- monoclinic Ti3ZrSi4 in Pm, scandium substitutional on zirconium, under -2.4% of biaxial strain in the (100) plane (on the ordered crystal's own axes), 1 in 4: PBE density of states within about 0.4 eV of the Fermi level 0.403 states/eV per atom